Simulation summary

According to HSEsol, the (110) La₂IrPd surface (P4/mmm) (film thickness 5.0 Å) (remark: doubtful: it includes the strain energy of another functional's geometry) has a surface energy γ of 0.75 J/m².
According to HSE12s, Cu₂Si (P6̄2m) has an electronic DOS in a window of about ±0.4 eV centered on the Fermi energy of 0.202 states/eV per atom.
At the r2SCAN level, the (100) surface of V3Mo4 (I4/mmm) (4.6 Å film) shows a surface energy γ of 3.37 J/m².
At the PBEsol level, neutral antisite nickel on the gallium sublattice (11-fold site) in MgNi₆Ga₈ (R3̄) (30-atom supercell) shows an electronic DOS in a window of about ±0.4 eV centered on the Fermi energy of 0.447 states/eV per atom.
According to r²SCAN+SOC, the (101̄1) Hf₃N₄ surface (R3̄m) (film thickness 14.6 Å) has an ionization potential (IP) of 5.44 eV.
At the mTASK level, MgZnIn (P6̄m2) shows an electronic DOS in a window of about ±0.2 eV centered on the Fermi energy of 0.277 states/eV per atom and a Fermi velocity averaged over the Fermi surface of 13.28 10⁵ m/s.
According to LDA, neutral antisite gallium on the aluminum sublattice in CoGa₄Al (I4/mcm) (24-atom supercell) has an electronic DOS in a window of about ±0.4 eV centered on the Fermi energy of 0.387 states/eV per atom.
According to r2SCAN, GaAl₃P₃Bi (Cm) has a unit cell dimension a of 6.920 angstrom, a b-axis lattice constant of 3.991 angstrom, a unit cell dimension c of 13.27 angstrom, a theoretical density of 4.101 g/cc, a nearest-neighbor distance averaged over all atoms of 2.412 angstrom and an average distance from Bi to its 4 nearest neighbors of 2.639 angstrom.